Relaxed structures from a DFT study of an O vacancy near the interface of SiO2 on the polar faces of GaN

They can include metastable forms and reference structures, such as a clean host or a free molecule. Learned potentials proposed many of the starting structures, and made any amorphous part.

A reaction's end (Ga79H8N75O72Si33), relaxed in r2SCAN:
267
Lattice="11.4786 0 0 -0.4415 11.4701 0 0.483 -0.349 25.1699" pbc="T T T"
N 2.312 8.861 0.433
N 8.469 7.218 0.511
N 4.606 11.125 0.618
N 9.389 4.195 0.704
N 6.258 4.894 0.737
N 3.223 5.747 0.729
N 0.121 6.495 0.722
N 5.421 8.019 0.693
N 1.909 0.488 0.834
N 1.017 3.485 0.849
N 10.725 9.583 0.824
N 7.736 10.361 0.845
N 10.325 1.2 0.908
N 7.209 1.935 0.897
N 4.121 2.735 0.964
Ga 4.081 9.355 1.22
Ga 8.021 5.446 1.265
Ga 1.883 7.078 1.266
Ga 10.262 7.755 1.256
Ga 7.208 8.558 1.33
Ga 1.044 10.113 1.311
Ga 6.776 0.125 1.392
Ga 3.733 0.898 1.36
Ga 8.987 2.444 1.439
Ga 2.771 4.006 1.441
Ga 11.129 4.754 1.365
Ga 5.006 6.209 1.372
Ga 0.575 1.718 1.497
Ga 5.892 3.2 1.518
Ga 9.466 10.902 1.497
N 1.904 7.064 3.248
N 10.258 7.794 3.245
N 4.101 9.33 3.22
N 6.765 0.133 3.349
N 3.689 0.904 3.335
N 11.154 4.738 3.324
N 8.069 5.51 3.256
N 4.997 6.269 3.313
N 7.199 8.551 3.282
N 1.031 10.09 3.276
N 0.592 1.692 3.419
N 8.963 2.45 3.391
N 5.881 3.204 3.434
N 2.775 3.991 3.373
N 9.427 10.861 3.42
Ga 3.224 5.789 3.942
Ga 0.127 6.54 3.901
Ga 8.515 7.275 3.939
Ga 5.423 8.063 3.922
Ga 2.357 8.833 3.927
Ga 10.752 9.557 3.948
Ga 1.921 0.393 3.966
Ga 10.298 1.184 4.029
Ga 7.203 1.914 4.013
Ga 4.097 2.695 3.998
Ga 1.007 3.488 3.998
Ga 9.382 4.253 3.965
Ga 6.326 5.011 3.98
Ga 7.648 10.328 3.977
Ga 4.556 11.091 3.959
N 1.905 0.397 5.921
N 4.094 2.707 5.947
N 1.007 3.476 5.933
N 9.378 4.254 5.918
N 6.317 5.015 5.929
N 3.241 5.782 5.888
N 0.135 6.54 5.873
N 8.514 7.289 5.903
N 5.438 8.065 5.894
N 2.361 8.844 5.888
N 10.755 9.574 5.903
N 7.649 10.335 5.932
N 4.56 11.102 5.923
N 10.298 1.175 5.977
N 7.191 1.926 5.95
Ga 3.667 0.906 6.546
Ga 2.769 4.012 6.538
Ga 11.153 4.751 6.522
Ga 1.916 7.054 6.499
Ga 10.278 7.806 6.537
Ga 6.769 0.139 6.574
Ga 0.603 1.685 6.571
Ga 8.953 2.461 6.552
Ga 5.875 3.228 6.555
Ga 8.066 5.522 6.598
Ga 4.997 6.288 6.568
Ga 7.199 8.56 6.576
Ga 4.124 9.323 6.57
Ga 1.026 10.092 6.57
Ga 9.424 10.834 6.561
N 1.938 7.06 8.427
N 6.779 0.146 8.53
N 3.662 0.915 8.496
N 0.618 1.685 8.54
N 8.94 2.455 8.487
N 5.866 3.236 8.501
N 2.747 4.032 8.476
N 11.145 4.739 8.465
N 5.007 6.289 8.531
N 10.268 7.814 8.49
N 7.209 8.57 8.542
N 4.14 9.326 8.543
N 1.027 10.102 8.546
N 9.441 10.827 8.515
N 8.051 5.52 8.565
Ga 0.167 6.542 8.999
Ga 10.279 1.177 9.055
Ga 7.177 1.95 9.146
Ga 4.069 2.742 9.051
Ga 1.002 3.506 9.135
Ga 9.386 4.225 9.142
Ga 2.349 8.808 9.14
Ga 4.56 11.141 9.125
Ga 1.935 0.399 9.2
Ga 6.278 4.995 9.233
Ga 3.232 5.795 9.167
Ga 8.521 7.301 9.21
Ga 5.473 8.042 9.215
Ga 10.756 9.555 9.214
Ga 7.68 10.349 9.196
N 4.004 2.779 10.932
N 0.231 6.543 10.865
N 10.279 1.185 10.96
N 7.14 1.955 11.095
N 0.941 3.503 11.146
N 9.372 4.201 11.085
N 3.245 5.797 11.089
N 2.381 8.821 11.085
N 7.736 10.377 11.143
N 4.539 11.168 11.096
N 6.229 4.967 11.238
N 8.513 7.292 11.194
N 5.492 8.069 11.236
N 10.8 9.493 11.226
N 1.951 0.425 11.282
Ga 0.525 1.672 11.516
Ga 4.135 9.362 11.495
Ga 11.114 4.87 11.6
Ga 6.798 0.164 11.744
Ga 3.773 1.07 11.738
Ga 8.935 2.411 11.713
Ga 5.738 3.134 11.716
Ga 10.359 7.616 11.671
Ga 9.529 10.884 11.744
Ga 2.752 4.035 11.767
Ga 8.026 5.462 11.76
Ga 1.906 7.023 11.78
Ga 7.264 8.636 11.938
Ga 1.086 10.045 11.91
Ga 4.934 6.282 11.951
O 10.64 6.041 13.065
O 4.873 2.05 13.189
O 10.703 0.01 13.342
H 2.721 3.939 13.287
H 1.69 6.941 13.286
O 8.839 1.897 13.445
O 8.17 5.323 13.547
O 6.045 11.22 13.452
O 1.472 9.747 13.642
O 7.335 8.946 13.745
O 4.845 6.327 13.777
Si 9.591 5.58 14.237
Si 9.673 0.822 14.322
Si 6.905 10.335 14.491
Si 4.939 2.441 14.791
O 6.075 3.618 14.846
O 3.287 8.128 14.827
O 10.085 4.227 14.945
Si 2.345 9.447 14.947
O 8.232 11.177 14.967
Si 3.953 6.669 15.082
O 3.346 10.716 15.131
O 2.773 5.532 15.223
O 3.498 2.967 15.294
O 9.601 6.83 15.268
O 10.532 1.641 15.434
O 0.946 3.484 15.566
O 5.383 1.222 15.737
Si 2.436 4.068 15.835
O 5.886 10.199 15.77
Si 10.865 3.165 15.882
O 7.369 5.794 16.027
Si 4.594 11.139 16.075
Si 6.788 4.266 16.153
O 1.422 9.261 16.247
Si 8.492 6.921 16.43
O 4.771 6.724 16.525
O 7.907 3.243 16.7
O 8.085 8.48 16.667
O 10.429 9.725 16.89
O 5.627 4.382 17.286
O 10.364 3.309 17.438
O 2.511 4.212 17.412
Si 0.43 9.356 17.493
Si 8.929 9.592 17.514
O 4.107 11.034 17.613
O 8.009 10.911 17.74
Si 5.279 5.876 17.841
O 9.121 6.458 17.847
Si 8.841 3.161 18.035
O 0.488 7.939 18.31
O 0.928 10.554 18.481
O 6.613 6.375 18.674
O 8.587 1.783 18.829
Si 2.793 4.736 18.89
O 4.08 5.733 18.908
Si 7.959 0.306 19.043
O 9.286 9.133 19.034
O 8.403 4.338 19.073
Si 8.16 5.947 19.052
Si 4.773 -0.002 19.171
O 6.362 0.37 19.248
O 1.517 5.617 19.376
Si 1.034 7.148 19.63
O 3.117 3.378 19.683
Si 0.757 11.161 19.979
O 1.882 1.153 20.1
Si 3.388 1.83 20.101
O 3.917 10.128 20.059
O 2.337 7.943 20.178
Si 9.414 10.087 20.347
O 10.661 11.127 20.335
O 8.638 6.609 20.443
O 8.114 11.049 20.378
O 11.284 7.054 20.707
Si 2.819 9.296 20.932
H 6.804 4.104 21.133
O 1.495 10.223 21.063
H 6.096 4.31 21.244
Si 9.81 7.343 21.298
O 4.105 2.109 21.539
O 9.567 8.944 21.471
O 5.358 -0.012 22.374
O 3.234 8.862 22.449
Si 4.885 1.459 22.782
O 9.671 6.744 22.825
O 5.733 8.948 23.416
O 6.102 2.22 23.546
O 4.893 4.408 23.549
O 11.076 4.588 23.545
O 1.094 7.677 23.539
O 9.788 2.227 23.62
O 8.378 4.416 23.634
O 2.324 5.066 23.562
O 1.126 1.196 23.723
O 6.989 6.554 23.657
O 7.807 -0.25 23.81
O 4.306 6.881 23.799
O 8.332 8.637 23.816
Si 2.292 8.707 23.776
Ga 5.624 10.682 23.815
O 9.932 10.65 23.822
O 3.698 1.112 23.906
Ga 6.615 3.996 23.943
Ga 0.756 5.915 23.927
Si 8.542 7.05 23.939
O 1.71 10.23 23.855
Si 9.804 3.768 24.048
Ga 10.867 0.894 24.105
Si 3.776 5.371 24.105
Si 5.75 7.548 24.093
Si 2.341 0.312 24.241
Si 8.466 10.167 24.242
H 7.664 1.553 25.041
H 1.509 3.086 24.995
H 11.147 9.35 24.977
H 4.664 2.41 25.118

A reaction's end (Ga79H8N75O72Si33), relaxed in r2SCAN:
267
Lattice="11.4786 0 0 -0.4415 11.4701 0 0.483 -0.349 25.1699" pbc="T T T"
N 2.289 8.87 0.427
N 8.455 7.226 0.502
N 4.58 11.138 0.591
N 9.373 4.202 0.699
N 6.242 4.898 0.74
N 3.212 5.751 0.727
N 0.109 6.5 0.719
N 5.406 8.029 0.691
N 1.894 0.49 0.804
N 1.003 3.488 0.843
N 10.705 9.588 0.816
N 7.71 10.371 0.829
N 10.307 1.207 0.901
N 7.191 1.942 0.889
N 4.103 2.735 0.952
Ga 4.064 9.368 1.208
Ga 8.006 5.453 1.262
Ga 1.87 7.08 1.266
Ga 10.248 7.758 1.251
Ga 7.192 8.566 1.324
Ga 1.024 10.121 1.306
Ga 6.748 0.13 1.375
Ga 3.712 0.901 1.353
Ga 8.97 2.45 1.434
Ga 2.757 4.009 1.436
Ga 11.115 4.757 1.36
Ga 4.991 6.218 1.372
Ga 0.562 1.719 1.484
Ga 5.871 3.202 1.517
Ga 9.443 10.907 1.484
N 1.891 7.059 3.25
N 10.244 7.789 3.241
N 4.084 9.33 3.213
N 6.744 0.131 3.338
N 3.671 0.902 3.329
N 11.14 4.734 3.319
N 8.052 5.508 3.255
N 4.98 6.266 3.314
N 7.184 8.548 3.277
N 1.016 10.087 3.269
N 0.579 1.687 3.408
N 8.944 2.449 3.386
N 5.86 3.201 3.432
N 2.761 3.987 3.369
N 9.409 10.857 3.409
Ga 3.21 5.781 3.948
Ga 0.113 6.534 3.903
Ga 8.5 7.272 3.936
Ga 5.407 8.06 3.92
Ga 2.341 8.829 3.926
Ga 10.736 9.553 3.94
Ga 1.906 0.389 3.966
Ga 10.283 1.181 4.018
Ga 7.183 1.91 4.007
Ga 4.078 2.69 4.004
Ga 0.994 3.483 3.995
Ga 9.368 4.251 3.962
Ga 6.309 5.006 3.98
Ga 7.628 10.326 3.969
Ga 4.538 11.089 3.958
N 1.893 0.384 5.92
N 7.169 1.917 5.945
N 0.995 3.464 5.928
N 9.367 4.247 5.915
N 6.3 5.003 5.93
N 3.225 5.763 5.897
N 0.123 6.524 5.877
N 8.501 7.278 5.901
N 5.421 8.051 5.895
N 2.347 8.831 5.891
N 10.745 9.559 5.895
N 7.631 10.325 5.926
N 4.542 11.092 5.923
N 10.283 1.166 5.966
N 4.075 2.695 5.955
Ga 8.935 2.453 6.539
Ga 11.145 4.732 6.532
Ga 1.903 7.038 6.504
Ga 10.267 7.792 6.535
Ga 9.412 10.821 6.542
Ga 6.751 0.131 6.571
Ga 3.65 0.895 6.561
Ga 0.591 1.674 6.567
Ga 5.855 3.217 6.563
Ga 2.748 3.994 6.563
Ga 8.05 5.509 6.594
Ga 4.98 6.272 6.576
Ga 7.184 8.547 6.571
Ga 4.11 9.312 6.572
Ga 1.012 10.082 6.574
N 1.929 7.035 8.434
N 6.763 0.132 8.531
N 3.646 0.896 8.514
N 0.606 1.662 8.524
N 8.919 2.445 8.468
N 5.843 3.22 8.513
N 2.72 3.999 8.507
N 11.141 4.706 8.477
N 4.988 6.263 8.544
N 10.262 7.791 8.492
N 7.196 8.547 8.54
N 4.129 9.307 8.549
N 9.435 10.803 8.493
N 8.031 5.499 8.559
N 1.016 10.085 8.553
Ga 10.268 1.166 9.018
Ga 0.159 6.512 9.002
Ga 7.164 1.942 9.143
Ga 4.052 2.72 9.085
Ga 9.373 4.212 9.132
Ga 2.336 8.785 9.14
Ga 4.545 11.123 9.135
Ga 1.909 0.391 9.231
Ga 0.976 3.45 9.194
Ga 3.214 5.762 9.188
Ga 8.512 7.271 9.201
Ga 5.459 8.016 9.213
Ga 10.748 9.535 9.206
Ga 7.675 10.333 9.165
Ga 6.265 4.974 9.253
N 10.234 1.173 10.895
N 0.222 6.509 10.868
N 3.993 2.746 10.975
N 7.129 1.945 11.097
N 9.359 4.194 11.07
N 3.226 5.751 11.114
N 2.375 8.782 11.087
N 7.747 10.354 11.111
N 4.539 11.136 11.124
N 0.905 3.418 11.219
N 8.513 7.249 11.181
N 5.485 8.034 11.243
N 1.935 0.399 11.277
N 6.22 4.939 11.271
N 10.795 9.477 11.258
Ga 4.127 9.325 11.491
Ga 11.107 4.829 11.61
Ga 6.806 0.143 11.703
Ga 0.437 1.561 11.722
Ga 8.929 2.406 11.674
Ga 10.351 7.581 11.677
Ga 9.545 10.9 11.677
Ga 3.749 1.031 11.761
Ga 5.722 3.101 11.759
Ga 2.718 3.986 11.818
Ga 8.023 5.43 11.788
Ga 1.891 6.986 11.788
Ga 7.28 8.603 11.878
Ga 1.106 10.03 11.906
Ga 4.914 6.245 11.978
O 10.635 6.02 13.066
O 11.029 0.368 13.181
O 4.871 2.008 13.251
H 2.724 3.93 13.347
H 1.657 6.922 13.294
O 8.99 2.01 13.444
O 6.707 -0.158 13.451
O 8.201 5.254 13.58
O 1.543 9.809 13.642
O 7.46 8.924 13.666
O 4.797 6.293 13.81
Si 9.883 0.944 14.255
Si 9.62 5.553 14.263
Si 7.153 10.35 14.383
O 8.586 11.102 14.704
O 3.153 8.018 14.847
Si 4.96 2.373 14.864
O 6.042 3.608 14.905
Si 2.446 9.468 14.916
O 10.181 4.246 15.006
O 3.65 10.566 14.963
Si 3.932 6.631 15.136
O 9.627 6.813 15.281
O 3.514 2.856 15.413
O 2.848 5.433 15.426
O 10.605 1.676 15.5
O 6.219 10.223 15.708
O 5.439 1.141 15.801
O 0.996 3.484 15.805
Si 10.9 3.196 15.998
Si 2.519 3.97 16.045
O 7.339 5.893 16.021
Si 4.827 10.999 15.997
Si 6.749 4.36 16.163
O 1.593 9.537 16.27
Si 8.519 6.969 16.435
O 4.776 6.836 16.546
O 8.265 8.565 16.648
O 7.893 3.369 16.714
O 10.569 9.96 16.816
O 5.588 4.489 17.296
O 10.316 3.329 17.524
Si 0.563 9.699 17.469
Si 9.106 9.696 17.468
O 4.379 10.574 17.496
O 2.667 4.028 17.642
O 8.217 11.033 17.667
Si 5.23 5.975 17.867
O 9.083 6.487 17.874
Si 8.771 3.239 18.075
O 0.534 8.353 18.373
O 1.05 10.945 18.398
O 6.563 6.463 18.696
O 8.432 1.864 18.834
Si 2.654 4.97 18.947
O 1.345 5.911 18.921
O 4.01 5.871 18.919
Si 8.099 0.3 19.013
H 3.989 2.332 19.039
O 9.466 9.245 18.99
O 8.327 4.403 19.126
Si 8.096 6.012 19.074
Si 4.615 10.841 19.084
O 6.542 -0.013 19.229
H 4.114 0.375 19.515
Si 0.925 7.33 19.556
Si 1.442 -0.108 19.972
O 4.288 9.514 19.997
O 1.891 1.429 20.196
Si 3.164 2.466 20.235
O 2.602 3.997 20.236
O 8.845 -0.272 20.339
O 2.214 7.888 20.343
Si 9.627 10.147 20.341
O 8.533 6.704 20.459
O 10.966 11.045 20.461
O 11.172 7.074 20.588
Si 2.986 9.18 20.928
O 1.98 10.445 20.865
Si 9.751 7.388 21.283
O 4.117 2.291 21.533
O 9.581 8.992 21.462
O 5.311 0.038 22.307
O 3.264 8.841 22.491
Si 4.851 1.517 22.733
O 9.651 6.764 22.8
O 5.726 8.972 23.419
O 6.086 2.229 23.525
O 4.894 4.426 23.537
O 11.056 4.607 23.54
O 1.073 7.686 23.528
O 9.767 2.243 23.613
O 8.36 4.432 23.631
O 2.316 5.07 23.57
O 1.1 1.204 23.705
O 6.974 6.572 23.651
O 7.774 -0.237 23.786
O 4.301 6.888 23.806
O 8.322 8.648 23.8
Si 2.273 8.712 23.779
O 1.69 10.24 23.804
Ga 5.583 10.72 23.758
O 9.902 10.667 23.815
O 3.665 1.141 23.854
Ga 0.749 5.922 23.924
Si 8.528 7.061 23.928
Si 9.786 3.782 24.043
Ga 6.602 3.998 23.956
Ga 10.843 0.907 24.097
Si 3.772 5.378 24.101
Si 5.739 7.566 24.089
Si 2.323 0.321 24.208
Si 8.434 10.18 24.225
H 7.646 1.561 25.032
H 1.497 3.093 24.989
H 11.126 9.352 24.968
H 4.646 2.405 25.105

A reaction's end (Ga79H6N75O72Si33), relaxed in r2SCAN:
265
Lattice="11.4786 0 0 -0.4415 11.4701 0 0.483 -0.349 25.1699" pbc="T T T"
N 2.307 8.862 0.436
N 8.463 7.22 0.511
N 4.598 11.125 0.621
N 9.38 4.197 0.703
N 6.25 4.894 0.745
N 3.219 5.744 0.723
N 0.116 6.496 0.72
N 5.414 8.019 0.696
N 1.902 0.49 0.833
N 1.009 3.485 0.849
N 10.717 9.583 0.824
N 7.727 10.361 0.846
N 10.316 1.202 0.91
N 7.199 1.937 0.901
N 4.112 2.734 0.965
Ga 4.074 9.356 1.226
Ga 8.015 5.448 1.268
Ga 1.878 7.077 1.266
Ga 10.257 7.755 1.256
Ga 7.2 8.558 1.333
Ga 1.037 10.114 1.31
Ga 6.767 0.125 1.395
Ga 3.724 0.898 1.364
Ga 8.978 2.446 1.44
Ga 2.762 4.006 1.44
Ga 11.121 4.755 1.363
Ga 4.996 6.211 1.377
Ga 0.568 1.719 1.498
Ga 5.881 3.199 1.524
Ga 9.458 10.902 1.498
N 10.248 7.792 3.246
N 4.089 9.33 3.224
N 3.677 0.903 3.338
N 11.143 4.737 3.322
N 8.056 5.51 3.259
N 4.983 6.268 3.317
N 1.894 7.061 3.25
N 7.187 8.55 3.284
N 1.02 10.088 3.276
N 6.752 0.133 3.352
N 0.581 1.691 3.419
N 8.949 2.451 3.393
N 5.866 3.203 3.439
N 2.763 3.99 3.372
N 9.415 10.859 3.421
Ga 3.211 5.785 3.949
Ga 0.115 6.538 3.905
Ga 8.504 7.275 3.941
Ga 5.411 8.061 3.927
Ga 2.344 8.831 3.93
Ga 10.741 9.556 3.949
Ga 1.909 0.391 3.969
Ga 10.286 1.183 4.028
Ga 7.189 1.913 4.014
Ga 4.081 2.694 4.005
Ga 0.995 3.488 3.999
Ga 9.371 4.254 3.966
Ga 6.313 5.01 3.983
Ga 7.635 10.327 3.978
Ga 4.543 11.091 3.965
N 1.889 0.393 5.923
N 0.991 3.473 5.931
N 9.364 4.255 5.918
N 6.3 5.013 5.931
N 3.223 5.776 5.895
N 0.12 6.535 5.878
N 8.499 7.289 5.904
N 5.421 8.062 5.899
N 2.344 8.841 5.893
N 10.742 9.57 5.904
N 7.631 10.334 5.933
N 4.542 11.1 5.928
N 10.281 1.173 5.976
N 7.17 1.924 5.951
N 4.073 2.704 5.955
Ga 8.934 2.462 6.545
Ga 11.141 4.744 6.531
Ga 1.9 7.05 6.504
Ga 10.264 7.803 6.541
Ga 6.751 0.137 6.577
Ga 3.647 0.903 6.558
Ga 0.588 1.683 6.57
Ga 5.854 3.226 6.557
Ga 2.745 4.007 6.554
Ga 8.049 5.522 6.596
Ga 4.979 6.284 6.573
Ga 7.182 8.558 6.578
Ga 4.107 9.321 6.576
Ga 1.01 10.092 6.578
Ga 9.408 10.83 6.556
N 1.92 7.055 8.432
N 6.757 0.143 8.535
N 3.637 0.909 8.51
N 0.598 1.678 8.529
N 8.914 2.46 8.475
N 5.839 3.234 8.503
N 2.713 4.022 8.494
N 11.131 4.726 8.475
N 4.983 6.284 8.537
N 10.253 7.808 8.496
N 7.189 8.568 8.544
N 4.12 9.323 8.549
N 9.423 10.82 8.509
N 8.028 5.521 8.562
N 1.008 10.101 8.555
Ga 10.26 1.181 9.03
Ga 0.151 6.532 9.003
Ga 7.155 1.953 9.14
Ga 4.043 2.737 9.061
Ga 9.365 4.228 9.136
Ga 2.328 8.804 9.144
Ga 4.537 11.138 9.135
Ga 1.902 0.404 9.226
Ga 0.97 3.475 9.178
Ga 6.258 4.992 9.234
Ga 3.208 5.785 9.177
Ga 8.502 7.298 9.21
Ga 5.452 8.037 9.215
Ga 10.739 9.552 9.216
Ga 7.663 10.348 9.192
N 10.226 1.192 10.913
N 3.976 2.771 10.943
N 0.214 6.532 10.868
N 7.112 1.96 11.089
N 9.346 4.213 11.076
N 3.218 5.781 11.101
N 2.361 8.81 11.089
N 7.723 10.378 11.145
N 4.52 11.16 11.117
N 0.894 3.45 11.199
N 6.209 4.962 11.238
N 8.494 7.291 11.192
N 5.474 8.063 11.236
N 1.917 0.419 11.291
N 10.781 9.495 11.251
Ga 4.113 9.349 11.497
Ga 11.094 4.856 11.607
Ga 6.782 0.17 11.732
Ga 3.738 1.063 11.744
Ga 0.436 1.6 11.669
Ga 8.907 2.423 11.681
Ga 5.71 3.132 11.722
Ga 10.34 7.607 11.674
Ga 9.522 10.91 11.709
Ga 2.712 4.014 11.784
Ga 8.004 5.463 11.761
Ga 1.884 7.013 11.787
Ga 4.914 6.272 11.949
Ga 7.249 8.634 11.93
Ga 1.083 10.042 11.919
O 10.622 6.05 13.061
O 10.87 0.258 13.227
O 4.858 2.07 13.204
H 2.709 3.95 13.306
H 1.663 6.958 13.295
O 8.885 1.978 13.438
O 6.563 -0.152 13.469
O 8.155 5.342 13.551
O 7.316 8.966 13.732
O 1.498 9.791 13.656
O 4.861 6.323 13.775
Si 9.575 5.604 14.238
Si 9.757 0.913 14.277
Si 6.976 10.384 14.462
Si 4.94 2.473 14.8
O 3.315 8.145 14.792
O 8.395 11.153 14.826
O 6.079 3.647 14.85
Si 2.39 9.471 14.944
O 10.075 4.265 14.967
Si 3.973 6.688 15.075
O 3.425 10.716 15.114
O 2.784 5.566 15.226
O 3.502 2.998 15.316
O 9.597 6.864 15.259
O 10.556 1.69 15.452
O 0.948 3.537 15.57
O 5.392 1.264 15.756
Si 2.443 4.107 15.844
O 5.994 10.289 15.774
Si 10.873 3.219 15.901
O 7.376 5.823 16.032
Si 4.655 11.168 16.07
Si 6.793 4.294 16.156
O 1.485 9.287 16.259
Si 8.502 6.948 16.434
O 4.786 6.758 16.52
O 7.912 3.272 16.709
O 8.114 8.51 16.675
O 10.478 9.722 16.877
O 5.633 4.415 17.288
O 2.5 4.259 17.421
O 10.369 3.356 17.455
Si 0.476 9.36 17.494
Si 8.98 9.613 17.512
O 4.151 11.028 17.602
O 8.082 10.951 17.722
Si 5.288 5.911 17.839
O 9.132 6.475 17.849
Si 8.843 3.196 18.046
O 0.528 7.938 18.302
O 0.955 10.557 18.491
O 6.621 6.412 18.674
O 8.604 1.812 18.831
Si 2.813 4.762 18.899
O 4.088 5.773 18.904
Si 7.998 0.326 19.03
O 9.334 9.159 19.032
O 8.389 4.365 19.087
Si 8.164 5.975 19.055
Si 4.808 0.001 19.16
O 6.399 0.368 19.228
O 1.54 5.629 19.418
Si 1.053 7.163 19.641
O 3.165 3.394 19.663
Si 0.788 11.185 19.98
O 1.909 1.18 20.073
Si 3.42 1.845 20.083
O 3.949 10.137 20.055
O 2.345 7.971 20.19
Si 9.447 10.11 20.349
O 10.694 11.149 20.346
O 8.641 6.642 20.443
O 8.147 11.069 20.366
O 11.29 7.078 20.704
Si 2.845 9.32 20.939
O 1.537 10.267 21.073
Si 9.818 7.365 21.301
O 4.123 2.115 21.529
O 9.582 8.967 21.476
O 5.359 -0.008 22.377
O 3.248 8.88 22.457
Si 4.884 1.463 22.782
O 9.672 6.756 22.824
O 5.736 8.951 23.42
O 6.096 2.228 23.55
O 4.906 4.429 23.526
O 11.069 4.593 23.546
O 1.107 7.672 23.53
O 9.782 2.232 23.62
O 8.37 4.42 23.632
O 2.325 5.058 23.559
O 1.118 1.196 23.721
O 6.985 6.559 23.659
O 7.801 -0.245 23.814
O 4.297 6.889 23.802
O 8.33 8.641 23.815
Si 2.297 8.709 23.778
Ga 5.618 10.683 23.82
O 9.925 10.655 23.826
O 3.689 1.116 23.897
Ga 0.759 5.914 23.925
Si 8.539 7.055 23.938
O 1.703 10.228 23.859
Si 9.797 3.772 24.047
Ga 6.611 3.999 23.962
Ga 10.859 0.898 24.107
Si 3.778 5.373 24.096
Si 5.745 7.55 24.096
Si 2.334 0.313 24.238
Si 8.459 10.17 24.245
H 7.653 1.554 25.044
H 1.501 3.085 24.995
H 11.138 9.352 24.977
H 4.657 2.406 25.118
